Relaxed structures from a DFT study of As on Se's site in MgZnSe2 (P-4m2)

They can include metastable forms and reference structures, such as a clean host or a free molecule. Learned potentials proposed many of the starting structures, and made any amorphous part.

A periodic cell (AsMg12Se23Zn12, charge +2, net moment 1 μB), relaxed in HSE06 with forces of up to 0.14 eV/Å left:
48
Lattice="-4.0806 -8.1612 -5.8158 4.0806 -8.1612 5.8158 -8.1612 4.0806 5.8158" pbc="T T T"
Zn -6.39 -5.963 -2.933
Se -6.131 -8.021 -1.568
Se -2.03 -4.09 -1.467
Se -6.116 -4.012 -1.524
Se -2.002 -8.159 -1.416
Se -1.908 -12.944 -0.931
Mg -4.154 -8.097 0.004
Mg -8.121 -4.133 -0.014
Mg -4.101 -4.071 0.017
Mg 0.024 -4.032 0.09
As -0.863 -14.165 0.864
Se -4.081 -10.165 1.466
Se -8.079 -6.163 1.542
Se -4.013 -6.087 1.518
Se -8.084 -2.071 1.484
Se -4.045 -2.046 1.538
Se 0.003 -1.927 1.545
Se -0.043 -10.179 1.552
Se 0.064 -6.052 1.613
Zn -10.135 -5.622 2.576
Zn -6.102 -10.247 2.852
Zn -2.118 -10.151 2.915
Zn -5.997 -6.064 2.922
Zn -2.008 -6.077 2.943
Zn -6.049 -2.05 2.926
Zn -2.059 -1.941 2.964
Zn -9.626 -2.034 3.276
Se -5.951 -8.175 4.192
Se -6.055 -12.255 4.267
Se 1.968 -8.373 4.273
Se -2.019 -8.133 4.274
Se -6.108 -4.074 4.327
Se -1.986 -4.011 4.283
Se -6.165 -0.041 4.344
Mg -7.916 -7.734 5.562
Mg -4.006 -8.15 5.82
Mg -0.032 -8.192 5.83
Mg -4.033 -4.079 5.8
Mg -4.087 -0.022 5.786
Mg -8.069 -4.013 5.93
Mg -0.11 -4.127 5.958
Se -4.131 -6.126 7.31
Se -4.065 -2.049 7.335
Se -0.249 -6.192 7.366
Zn -6.135 -6.243 8.653
Zn -6.046 -2.307 8.715
Zn -2.196 -6.183 8.798
Mg -4.073 -4.162 11.403

A periodic cell (AsMg12Se23Zn12, charge +1), relaxed in HSE06:
48
Lattice="-4.0806 -8.1612 -5.8158 4.0806 -8.1612 5.8158 -8.1612 4.0806 5.8158" pbc="T T T"
Se -4.104 -9.238 -4.094
As -4.079 -6.717 -4.081
Zn -2.006 -9.997 -2.774
Zn -6.142 -6.2 -2.827
Se -2.094 -12.207 -1.608
Se -2.124 -4.099 -1.583
Se -6.111 -4.107 -1.518
Se -6.237 -8.109 -1.296
Se -1.949 -8.105 -1.28
Mg -8.134 -4.075 0.026
Mg -4.104 -4.081 0.035
Mg -4.096 -8.119 0.071
Mg -8.277 -8.137 0.159
Se -0.015 -10.457 1.466
Se -4.032 -10.21 1.486
Se -0.041 -6.09 1.505
Se -4.061 -2.019 1.526
Se -8.211 -6.065 1.602
Se -4.133 -6.089 1.58
Se -8.131 -2.042 1.551
Zn -6.052 -10.194 2.837
Zn -2.027 -10.243 2.906
Zn -2.084 -6.086 2.917
Zn -10.156 -2.16 2.945
Zn -6.092 -2.058 2.92
Zn -6.161 -6.117 2.978
Zn -2.121 -1.836 3.007
Se 1.892 -8.203 4.094
Se -5.974 -12.266 4.163
Se -2.034 -8.168 4.246
Se -1.978 -3.99 4.219
Se -6.121 -8.219 4.301
Se -6.105 -4.072 4.346
Se -6.092 0.033 4.278
Mg -8.201 -0.271 5.533
Mg -8.213 -8.371 5.684
Mg -4.057 -8.205 5.793
Mg -0.014 -8.175 5.788
Mg -4.008 -4.064 5.765
Mg 0.006 -4.087 5.804
Mg -8.053 -4.186 5.962
Se -4.045 -6.133 7.263
Se 0.055 -6.143 7.292
Se -4.074 -2.08 7.357
Zn -6.104 -6.202 8.588
Zn -1.997 -6.145 8.614
Zn -6.152 -2.007 8.648
Mg -4.094 -3.941 11.068

A periodic cell (AsMg12Se23Zn12, net moment 1 μB), relaxed in HSE06:
48
Lattice="-4.0806 -8.1612 -5.8158 4.0806 -8.1612 5.8158 -8.1612 4.0806 5.8158" pbc="T T T"
Zn -2.046 -10.159 -2.909
Zn -6.127 -6.111 -2.88
Zn -2.03 -6.11 -2.866
Se -2.077 -12.248 -1.582
Se -6.138 -8.164 -1.488
Se -2.01 -8.169 -1.479
Se -6.149 -4.067 -1.482
Se -2.024 -4.058 -1.474
Mg -8.169 -8.153 0.023
Mg -4.077 -8.157 -0.005
Mg -8.18 -4.059 0.037
Mg -4.09 -4.066 0.007
Mg 0.009 -4.02 0.038
Se 0.001 -10.337 1.497
Se -4.056 -10.212 1.492
Se -8.163 -6.112 1.537
Se -4.078 -6.116 1.514
Se -0.012 -6.125 1.486
Se -4.081 -2.032 1.537
Se -0.002 -1.909 1.506
Se -8.142 -2.029 1.558
As 0.004 -14.283 1.655
Zn -6.09 -10.208 2.865
Zn -2.036 -10.23 2.907
Zn -6.108 -6.108 2.902
Zn -2.037 -6.126 2.897
Zn -6.111 -2.036 2.939
Zn -2.039 -2.011 2.913
Se 1.991 -8.171 4.237
Se -6.094 -12.236 4.263
Se -6.076 -8.174 4.257
Se -2.031 -8.173 4.273
Se -6.108 -4.089 4.313
Se -2.024 -4.077 4.271
Se -6.125 0.012 4.32
Mg -8.163 -8.241 5.667
Mg -4.06 -8.181 5.818
Mg -0.008 -8.163 5.821
Mg -8.137 -4.143 5.847
Mg -4.052 -4.088 5.806
Mg 0.003 -4.102 5.809
Se -4.078 -6.129 7.325
Se -0.011 -6.127 7.34
Se -4.074 -2.051 7.331
Zn -6.119 -6.164 8.705
Zn -2.042 -6.136 8.716
Zn -6.141 -2.051 8.675
Mg -4.099 -4.002 11.49

A periodic cell (AsMg12Se23Zn12, charge -1), relaxed in HSE06 with forces of up to 0.11 eV/Å left:
48
Lattice="-4.0806 -8.1612 -5.8158 4.0806 -8.1612 5.8158 -8.1612 4.0806 5.8158" pbc="T T T"
Zn -6.009 -6.119 -2.986
Zn -2.149 -6.117 -2.986
Zn -2.052 -10.179 -2.899
Se -2.047 -12.228 -1.537
Se -6.138 -8.159 -1.502
Se -2.018 -8.153 -1.507
Se -6.15 -4.08 -1.509
Se -2.024 -4.082 -1.513
Mg -0.009 -16.31 0.01
Mg -4.066 -12.26 0.009
Mg -0.002 -12.26 0.01
Mg -8.161 -8.158 0.007
Mg -4.075 -8.169 -0.028
Mg -8.183 -4.051 0.004
Mg -4.084 -4.065 -0.036
Mg -0.003 -4.096 -0.004
As 0.002 -14.286 1.449
Se -4.081 -10.201 1.513
Se -0.013 -10.184 1.51
Se -8.166 -6.108 1.514
Se -4.071 -6.114 1.491
Se 0.001 -6.125 1.52
Se 0.002 -2.069 1.51
Se -8.151 -2.035 1.545
Se -4.061 -2.041 1.517
Zn -6.119 -10.208 2.914
Zn -2.038 -10.215 2.916
Zn 2.013 -10.222 2.907
Zn -6.11 -6.114 2.885
Zn -2.044 -6.121 2.905
Zn 2.037 -6.125 2.928
Zn -6.105 -2.034 2.895
Zn -2.022 -2.023 2.921
Se -6.13 -12.262 4.277
Se -2.046 -8.158 4.299
Se 2.028 -8.181 4.281
Se -6.117 -8.144 4.27
Se -6.107 -4.078 4.292
Se -2.035 -4.083 4.303
Se -6.119 -0.001 4.3
Mg -4.094 -8.185 5.815
Mg 0.006 -8.15 5.818
Mg -8.154 -4.081 5.814
Mg -4.075 -4.088 5.821
Se -4.099 -6.135 7.326
Se -0.003 -6.128 7.345
Se -4.087 -2.043 7.336
Zn -2.042 -6.129 8.7

A periodic cell (AsMg12Se23Zn12, charge +5), relaxed in HSE06:
48
Lattice="-4.0806 -8.1612 -5.8158 4.0806 -8.1612 5.8158 -8.1612 4.0806 5.8158" pbc="T T T"
Zn -2.155 -10.179 -2.924
Zn -6.593 -6.139 -2.562
Zn -1.632 -6.111 -2.273
Se -2.205 -12.249 -1.613
Se -6.154 -8.203 -1.514
Se -6.069 -4.092 -1.481
Se -2.066 -8.24 -1.408
Se -2.041 -3.985 -1.383
Mg -4.158 -8.136 0.029
Mg -8.118 -8.153 0.073
Mg -7.99 -4.192 0.112
Mg -4.08 -4.172 0.11
Mg -0.068 -4.057 0.234
Mg -0.126 -8.186 0.253
Se -8.524 -1.986 1.412
Se -4.042 -10.198 1.487
Se -4.192 -2.073 1.55
Se -0.079 -10.346 1.58
Se -4.082 -6.188 1.635
Se -0.078 -6.117 1.607
Se -0.082 -1.904 1.567
Se -8.183 -6.16 1.653
Zn -6.126 -10.205 2.585
Zn -6.098 -5.648 2.709
Zn 1.928 -10.226 2.898
Zn 1.989 -6.125 2.875
Zn -2.143 -2.065 2.896
Zn -2.118 -10.212 2.964
Zn -2.044 -6.117 3.039
Zn -5.69 -2.041 3.383
Se 1.906 -8.162 4.216
Se -2.01 -8.195 4.329
Se -2.115 -4.052 4.305
Se -6.085 -8.404 4.429
Se -6.041 -11.963 4.466
Se -6.245 -4.082 4.49
Se -6.185 0.033 4.47
Mg -8.302 -7.481 5.271
Mg -3.946 -7.96 5.835
Mg -0.088 -4.037 5.786
Mg 0.002 -8.2 5.86
Mg -4.072 -4.085 5.857
As -6.533 -10.175 6.015
Se -0.029 -6.093 7.307
Se -4.154 -2.045 7.334
Se -4.119 -6.06 7.456
Zn -2.033 -6.621 8.451
Mg -4.176 -4.74 11.092

A periodic cell (AsMg12Se23Zn12, charge +1, net moment 2 μB), relaxed in HSE06 with forces of up to 0.17 eV/Å left:
48
Lattice="-4.0806 -8.1612 -5.8158 4.0806 -8.1612 5.8158 -8.1612 4.0806 5.8158" pbc="T T T"
Zn -6.378 -6.108 -2.716
Zn -1.952 -6.112 -2.68
Se -2.109 -12.243 -1.625
Se -6.069 -8.173 -1.521
Se -6.09 -4.055 -1.495
Se -1.996 -8.21 -1.448
Se -1.999 -4.024 -1.437
Mg -8.15 -8.162 -0.005
Mg -4.045 -8.155 0.04
Mg -8.167 -4.061 0.04
Mg -4.051 -4.076 0.056
Se 0.009 -10.338 1.511
Se -4.064 -10.216 1.513
Se -8.149 -6.122 1.509
Se -4.08 -6.123 1.543
Se -0.021 -6.122 1.482
Se -4.113 -2.025 1.543
Se -0.006 -1.906 1.506
As 0.133 -14.296 1.646
Se -8.203 -2.031 1.563
Zn -6.111 -10.207 2.864
Zn -2.034 -10.189 2.888
Zn -10.194 -6.077 2.867
Zn -6.121 -6.114 2.911
Zn -2.031 -6.127 2.91
Zn -2.059 -2.051 2.875
Zn -6.151 -2.04 2.939
Se 1.968 -8.17 4.194
Se -6.084 -12.231 4.273
Se -6.1 -8.189 4.274
Se -2.043 -8.174 4.29
Se -6.126 -4.09 4.302
Se -2.031 -4.073 4.27
Se -6.106 0.017 4.3
Mg -8.223 -8.126 5.607
Mg -4.078 -8.178 5.825
Mg -0.002 -8.189 5.801
Mg -4.07 -4.084 5.783
Mg -0.001 -4.062 5.788
Mg -8.119 -4.143 5.868
Mg -8.11 0.061 5.863
Se -4.054 -6.122 7.31
Se 0.01 -6.119 7.293
Se -4.065 -2.049 7.305
Zn -6.134 -2.047 8.634
Zn -6.088 -6.168 8.676
Zn -2.035 -6.13 8.71
Mg -4.139 -4.114 11.418

A periodic cell (AsMg12Se23Zn12, charge +5), relaxed in DD-RSH-CAM:
48
Lattice="-4.0806 -8.1612 -5.8158 4.0806 -8.1612 5.8158 -8.1612 4.0806 5.8158" pbc="T T T"
Zn -2.16 -10.178 -2.926
Zn -6.565 -6.139 -2.58
Zn -1.629 -6.111 -2.271
Se -2.204 -12.251 -1.603
Se -6.156 -8.205 -1.497
Se -6.068 -4.091 -1.461
Se -2.064 -8.245 -1.395
Se -2.039 -3.979 -1.367
Mg -4.155 -8.14 0.027
Mg -8.121 -8.149 0.075
Mg -7.991 -4.194 0.11
Mg -4.076 -4.166 0.111
Mg -0.066 -4.053 0.233
Mg -0.127 -8.19 0.253
Se -8.524 -1.986 1.395
Se -4.038 -10.2 1.472
Se -4.209 -2.071 1.541
Se -0.082 -10.344 1.569
Se -8.185 -6.158 1.64
Se -4.075 -6.188 1.613
Se -0.08 -6.117 1.587
Se -0.088 -1.905 1.555
Zn -6.124 -10.207 2.581
Zn -6.093 -5.66 2.712
Zn 1.925 -10.226 2.898
Zn 1.987 -6.126 2.871
Zn -2.15 -2.063 2.898
Zn -2.119 -10.213 2.969
Zn -2.044 -6.117 3.036
Zn -5.701 -2.04 3.394
Se 1.908 -8.161 4.23
Se -2.01 -8.193 4.346
Se -2.118 -4.052 4.321
Se -6.092 -8.406 4.441
Se -6.045 -11.964 4.478
Se -6.247 -4.096 4.508
Se -6.185 0.05 4.486
Mg -8.307 -7.485 5.277
Mg -3.948 -7.957 5.832
Mg -0.087 -4.037 5.782
Mg 0.004 -8.202 5.86
Mg -4.075 -4.088 5.859
As -6.532 -10.176 6.016
Se -0.011 -6.093 7.286
Se -4.156 -2.045 7.316
Se -4.119 -6.061 7.444
Zn -2.022 -6.607 8.449
Mg -4.179 -4.739 11.095

A periodic cell (AsMg12Se23Zn12, charge +4, net moment 1 μB), relaxed in DD-RSH-CAM with forces of up to 0.18 eV/Å left:
48
Lattice="-4.0806 -8.1612 -5.8158 4.0806 -8.1612 5.8158 -8.1612 4.0806 5.8158" pbc="T T T"
Zn -6.597 -6.165 -2.566
Se -6.057 -4.107 -1.486
Se -2.031 -4.071 -1.457
Se -6.112 -8.196 -1.406
Se -1.754 -12.431 -1.284
Se -1.899 -8.286 -1.278
Mg -8.103 -4.165 0.006
Mg -4.008 -12.31 0.124
Mg -4.103 -8.248 0.094
Mg -4.041 -4.164 0.052
Mg 0.017 -3.921 0.051
Mg 0.094 -8.019 0.496
Se -0.018 -10.397 1.385
Se -0.148 -1.794 1.477
Se -4.084 -10.263 1.565
Se -8.154 -6.222 1.643
Se -3.935 -6.202 1.552
Se -8.142 -2.175 1.55
Se -4.118 -2.167 1.592
Se 0 -5.871 1.675
Zn -10.324 -5.564 2.537
Zn -5.952 -5.776 2.66
Zn -6.134 -10.423 2.872
Zn -2.025 -10.24 2.877
Zn -6.112 -2.103 2.998
Zn -2.13 -2.056 3.003
Zn -1.987 -6.133 3.122
Zn -9.623 -2.078 3.406
Se 1.86 -8.285 4.224
Se -6.057 -12.388 4.33
Se -2.123 -8.258 4.337
Se -1.939 -4.06 4.406
Se -6.119 -0.077 4.387
Se -6.38 -8.398 4.483
Se -6.226 -4.201 4.474
Mg -8.161 -6.352 4.563
As -8.142 -9.243 5.831
Mg -0.092 -8.34 5.849
Mg -4.013 -4.201 5.838
Mg -4.131 -8.277 5.884
Mg -4.096 -0.155 5.889
Se -0.017 -6.257 7.295
Se -4.072 -6.231 7.315
Se -4.092 -2.178 7.355
Zn -6.131 -6.227 8.606
Zn -2.059 -6.274 8.716
Zn -6.092 -2.155 8.731
Mg -4.176 -4.106 11.295

A periodic cell (AsMg12Se23Zn12, charge +3), relaxed in DD-RSH-CAM with forces of up to 0.13 eV/Å left:
48
Lattice="-4.0806 -8.1612 -5.8158 4.0806 -8.1612 5.8158 -8.1612 4.0806 5.8158" pbc="T T T"
Zn -6.583 -6.149 -2.592
Se -6.057 -4.087 -1.507
Se -2.044 -4.068 -1.484
Se -6.123 -8.185 -1.414
Se -1.926 -8.256 -1.318
Se -1.728 -12.575 -1.17
Mg -8.108 -4.204 -0.014
Mg -4.05 -4.179 0.041
Mg 0.003 -3.844 0.027
Mg -3.982 -12.32 0.119
Mg -4.104 -8.243 0.082
As 0.047 -13.46 0.236
Mg 0.085 -7.878 0.38
Se -0.04 -10.126 1.433
Se -0.132 -1.698 1.414
Se -4.101 -10.264 1.549
Se -8.119 -2.203 1.532
Se -8.168 -6.26 1.635
Se -3.97 -6.206 1.565
Se -4.088 -2.169 1.573
Se 0.006 -5.787 1.667
Zn -10.32 -5.583 2.538
Zn -6.002 -5.854 2.705
Zn -6.134 -10.437 2.904
Zn -2.045 -10.185 2.868
Zn 2.056 -6.242 2.948
Zn -6.087 -2.142 2.979
Zn -2.071 -2.041 2.962
Zn -1.983 -6.112 3.1
Zn -9.664 -2.063 3.336
Se 1.893 -8.313 4.227
Se -6.037 -12.456 4.297
Se -2.136 -8.222 4.352
Se -1.927 -4.039 4.399
Se -6.13 -0.117 4.373
Se -6.394 -8.517 4.549
Se -6.192 -4.21 4.459
Mg -8.181 -6.56 4.758
Mg -0.065 -8.345 5.815
Mg -4 -4.205 5.84
Mg -4.164 -8.297 5.87
Mg -4.107 -0.182 5.883
Se -4.077 -6.251 7.3
Se -0.022 -6.278 7.285
Se -4.096 -2.195 7.366
Zn -6.149 -6.203 8.583
Zn -2.062 -6.313 8.7
Mg -4.137 -3.846 11.282

A periodic cell (AsMg12Se23Zn12, charge +2, net moment 1 μB), relaxed in DD-RSH-CAM with forces of up to 0.15 eV/Å left:
48
Lattice="-4.0806 -8.1612 -5.8158 4.0806 -8.1612 5.8158 -8.1612 4.0806 5.8158" pbc="T T T"
Zn -6.394 -5.964 -2.917
Se -6.131 -8.027 -1.548
Se -6.11 -4.007 -1.506
Se -2.002 -8.17 -1.399
Se -2.029 -4.087 -1.447
Se -1.903 -12.927 -0.922
Mg -4.151 -8.098 0.004
Mg -8.116 -4.133 -0.012
Mg -4.098 -4.071 0.019
Mg 0.023 -4.031 0.092
As -0.86 -14.165 0.848
Se -4.081 -10.166 1.448
Se -0.044 -10.175 1.538
Se -8.076 -6.164 1.527
Se -4.012 -6.088 1.501
Se -8.094 -2.072 1.47
Se -4.044 -2.047 1.523
Se 0 -1.928 1.53
Se 0.061 -6.051 1.597
Zn -10.136 -5.64 2.586
Zn -6.099 -10.247 2.852
Zn -2.119 -10.15 2.915
Zn -5.996 -6.062 2.918
Zn -2.01 -6.077 2.943
Zn -6.051 -2.05 2.922
Zn -2.059 -1.943 2.964
Zn -9.639 -2.035 3.275
Se -5.949 -8.173 4.205
Se -6.05 -12.257 4.283
Se 1.965 -8.368 4.287
Se -2.02 -8.132 4.287
Se -6.111 -4.073 4.341
Se -1.987 -4.012 4.298
Se -6.166 -0.043 4.36
Mg -7.914 -7.724 5.557
Mg -4.003 -8.152 5.821
Mg -0.036 -8.196 5.829
Mg -4.034 -4.079 5.798
Mg -4.087 -0.021 5.787
Mg -8.071 -4.013 5.93
Mg -0.111 -4.127 5.957
Se -0.244 -6.194 7.35
Se -4.132 -6.125 7.293
Se -4.062 -2.048 7.318
Zn -6.135 -6.243 8.655
Zn -6.046 -2.3 8.712
Zn -2.194 -6.185 8.795
Mg -4.072 -4.168 11.398

A periodic cell (AsMg12Se23Zn12, charge +1), relaxed in DD-RSH-CAM:
48
Lattice="-4.0806 -8.1612 -5.8158 4.0806 -8.1612 5.8158 -8.1612 4.0806 5.8158" pbc="T T T"
Se -4.104 -9.22 -4.104
As -4.081 -6.723 -4.092
Zn -2.01 -9.999 -2.774
Zn -6.157 -6.199 -2.821
Se -2.092 -12.21 -1.594
Se -2.122 -4.096 -1.564
Se -6.112 -4.103 -1.502
Se -6.232 -8.112 -1.281
Se -1.953 -8.107 -1.266
Mg -8.134 -4.075 0.026
Mg -4.105 -4.082 0.036
Mg -4.095 -8.118 0.073
Mg -8.273 -8.138 0.159
Se -0.015 -10.459 1.451
Se -4.028 -10.21 1.47
Se -0.043 -6.092 1.492
Se -8.125 -2.04 1.533
Se -4.058 -2.02 1.509
Se -8.214 -6.066 1.588
Se -4.133 -6.088 1.567
Zn -6.05 -10.193 2.833
Zn -2.026 -10.242 2.906
Zn -2.085 -6.086 2.918
Zn -6.088 -2.058 2.921
Zn -6.162 -6.118 2.978
Zn -10.145 -2.159 2.95
Zn -2.121 -1.836 3.006
Se 1.892 -8.205 4.105
Se -5.973 -12.265 4.174
Se -1.979 -3.991 4.234
Se -6.121 -8.221 4.316
Se -2.034 -8.168 4.261
Se -6.094 0.034 4.297
Se -6.105 -4.072 4.361
Mg -8.202 -0.27 5.537
Mg -8.213 -8.371 5.683
Mg -4.056 -8.204 5.792
Mg -0.014 -8.176 5.786
Mg -4.008 -4.063 5.766
Mg 0.006 -4.086 5.802
Mg -8.057 -4.187 5.961
Se -4.044 -6.131 7.247
Se 0.052 -6.142 7.271
Se -4.075 -2.08 7.345
Zn -6.104 -6.204 8.587
Zn -1.996 -6.147 8.614
Zn -6.155 -2.007 8.647
Mg -4.094 -3.943 11.061

A periodic cell (AsMg12Se23Zn12, net moment 1 μB), relaxed in DD-RSH-CAM:
48
Lattice="-4.0806 -8.1612 -5.8158 4.0806 -8.1612 5.8158 -8.1612 4.0806 5.8158" pbc="T T T"
Zn -2.048 -10.159 -2.91
Zn -6.143 -6.112 -2.871
Zn -2.015 -6.11 -2.855
Se -2.078 -12.249 -1.57
Se -6.137 -8.167 -1.471
Se -2.011 -8.172 -1.462
Se -6.147 -4.063 -1.466
Se -2.024 -4.054 -1.456
Mg -8.169 -8.154 0.024
Mg -4.077 -8.157 -0.003
Mg -8.179 -4.061 0.036
Mg -4.09 -4.065 0.009
Mg 0.009 -4.02 0.038
Se 0.001 -10.338 1.479
Se -4.054 -10.212 1.477
Se -8.164 -6.113 1.523
Se -4.077 -6.116 1.5
Se -0.014 -6.125 1.47
Se -8.137 -2.029 1.54
Se -4.082 -2.032 1.523
Se -0.003 -1.907 1.489
As 0.004 -14.284 1.647
Zn -6.089 -10.208 2.863
Zn -2.035 -10.229 2.906
Zn -6.108 -6.107 2.901
Zn -2.038 -6.126 2.896
Zn -6.11 -2.036 2.941
Zn -2.038 -2.012 2.912
Se -6.092 -12.235 4.277
Se -6.074 -8.175 4.269
Se -2.031 -8.172 4.287
Se 1.988 -8.171 4.25
Se -6.108 -4.09 4.329
Se -2.025 -4.078 4.285
Se -6.125 0.012 4.336
Mg -8.163 -8.237 5.661
Mg -4.058 -8.18 5.817
Mg -0.01 -8.164 5.82
Mg -8.137 -4.143 5.848
Mg -4.052 -4.088 5.806
Mg 0.002 -4.1 5.808
Se -4.077 -6.129 7.31
Se -0.016 -6.127 7.321
Se -4.074 -2.051 7.316
Zn -6.12 -6.165 8.704
Zn -2.044 -6.137 8.717
Zn -6.142 -2.051 8.673
Mg -4.099 -4.006 11.484

A periodic cell (AsMg12Se23Zn12, charge -1), relaxed in DD-RSH-CAM:
48
Lattice="-4.0806 -8.1612 -5.8158 4.0806 -8.1612 5.8158 -8.1612 4.0806 5.8158" pbc="T T T"
Zn -6.009 -6.119 -2.986
Zn -2.149 -6.117 -2.986
Zn -2.052 -10.179 -2.899
Se -2.047 -12.228 -1.525
Se -6.138 -8.159 -1.489
Se -2.017 -8.153 -1.495
Se -6.15 -4.08 -1.496
Se -2.024 -4.083 -1.5
Mg -0.009 -16.31 0.01
Mg -4.065 -12.26 0.009
Mg -0.002 -12.261 0.01
Mg -8.162 -8.158 0.007
Mg -4.074 -8.169 -0.028
Mg -8.183 -4.051 0.004
Mg -4.083 -4.065 -0.036
Mg -0.003 -4.096 -0.004
As 0.002 -14.286 1.436
Se -4.081 -10.201 1.5
Se -0.013 -10.184 1.497
Se -8.166 -6.108 1.502
Se -4.072 -6.114 1.479
Se 0.002 -6.125 1.507
Se 0.002 -2.069 1.498
Se -8.152 -2.035 1.532
Se -4.061 -2.041 1.505
Zn -6.12 -10.208 2.914
Zn -2.038 -10.215 2.916
Zn 2.013 -10.222 2.907
Zn -6.11 -6.114 2.885
Zn -2.044 -6.121 2.905
Zn 2.036 -6.126 2.928
Zn -6.105 -2.034 2.895
Zn -2.022 -2.023 2.921
Se -6.13 -12.262 4.29
Se -2.046 -8.158 4.312
Se 2.029 -8.182 4.293
Se -6.117 -8.144 4.282
Se -6.107 -4.078 4.305
Se -2.035 -4.083 4.315
Se -6.12 -0.001 4.313
Mg -4.095 -8.185 5.815
Mg 0.007 -8.15 5.818
Mg -8.154 -4.081 5.814
Mg -4.075 -4.088 5.821
Se -4.099 -6.135 7.313
Se -0.004 -6.128 7.333
Se -4.087 -2.043 7.324
Zn -2.043 -6.129 8.701

A periodic cell (AsMg12Se23Zn12, charge +1, net moment 2 μB), relaxed in DD-RSH-CAM with forces of up to 0.15 eV/Å left:
48
Lattice="-4.0806 -8.1612 -5.8158 4.0806 -8.1612 5.8158 -8.1612 4.0806 5.8158" pbc="T T T"
Zn -6.384 -6.107 -2.702
Zn -1.933 -6.11 -2.663
Se -2.114 -12.242 -1.618
Se -6.072 -8.175 -1.5
Se -6.095 -4.052 -1.472
Se -1.997 -8.213 -1.431
Se -2.003 -4.018 -1.418
Mg -8.148 -8.167 -0.002
Mg -4.048 -8.156 0.041
Mg -8.168 -4.057 0.045
Mg -4.057 -4.073 0.058
Se 0.004 -10.343 1.497
Se -4.064 -10.217 1.499
Se -8.149 -6.123 1.494
Se -4.077 -6.123 1.526
Se -0.024 -6.122 1.465
Se -4.113 -2.023 1.532
Se -0.009 -1.9 1.492
As 0.153 -14.298 1.611
Se -8.201 -2.028 1.553
Zn -6.111 -10.209 2.863
Zn -2.038 -10.193 2.892
Zn -10.196 -6.072 2.862
Zn -6.118 -6.115 2.907
Zn -2.031 -6.127 2.912
Zn -6.15 -2.038 2.941
Zn -2.059 -2.047 2.879
Se 1.961 -8.173 4.201
Se -6.081 -12.234 4.284
Se -6.098 -8.189 4.284
Se -2.044 -8.174 4.304
Se -6.126 -4.092 4.315
Se -2.03 -4.073 4.284
Se -6.106 0.02 4.316
Mg -8.224 -8.117 5.592
Mg -4.078 -8.177 5.825
Mg -0.004 -8.191 5.801
Mg -4.068 -4.085 5.782
Mg -0.001 -4.062 5.788
Mg -8.119 -4.147 5.872
Mg -8.111 0.065 5.868
Se -4.053 -6.121 7.297
Se 0.019 -6.12 7.277
Se -4.067 -2.052 7.294
Zn -6.137 -2.047 8.632
Zn -6.091 -6.173 8.672
Zn -2.027 -6.131 8.703
Mg -4.141 -4.122 11.403

A periodic cell (AsMg12Se23Zn12, charge +2, net moment 1 μB), relaxed in r2SCAN+rVV10:
48
Lattice="-4.0806 -8.1612 -5.8158 4.0806 -8.1612 5.8158 -8.1612 4.0806 5.8158" pbc="T T T"
Zn -2.119 -10.068 -2.939
Zn -6.621 -6.11 -2.639
Se -2.218 -12.17 -1.642
Se -6.113 -8.166 -1.559
Se -2.092 -8.038 -1.583
Se -6.076 -4.071 -1.554
Se -1.995 -4.029 -1.531
Mg -0.273 -11.798 -0.201
Mg -4.1 -8.132 -0.008
Mg -0.107 -8.055 0.014
Mg -8.109 -4.126 0.025
Mg -4.021 -4.127 -0.016
Mg -8.093 -8.221 0.055
Se -0.069 -6.038 1.527
Se -4.051 -2.095 1.513
Se -0.021 -1.906 1.468
Se -4.162 -10.155 1.565
Se -0.072 -10.094 1.574
Se -8.168 -6.17 1.58
Se -4.079 -6.133 1.566
Se -7.893 -2.158 1.606
Zn -6.123 -5.643 2.664
Zn -2.031 -2.031 2.839
Zn -6.164 -10.476 2.922
Zn 2.027 -10.188 2.895
Zn -2.131 -10.146 2.924
Zn 1.976 -6.111 2.852
Zn -9.966 -1.901 2.869
Zn -2.038 -6.064 2.98
Zn -5.947 -2.096 3.05
Se 1.94 -8.133 4.216
Se -6.023 -12.474 4.273
Se -2.117 -8.133 4.304
Se -2.081 -4.019 4.3
Se -6.05 -0.06 4.361
Se -6.123 -4.107 4.455
Se -6.266 -8.837 4.893
Mg -0.044 -8.246 5.781
Mg -0.072 -4.018 5.827
Mg -8.133 0.076 5.828
Mg -4.034 -4.117 5.891
Mg -3.984 -8.253 5.992
As -7.363 -10.062 6.708
Se -0.039 -6.151 7.234
Se -4.089 -6.163 7.373
Se -4.089 -2.072 7.402
Zn -2.035 -6.305 8.685
Mg -4.121 -4.134 11.371
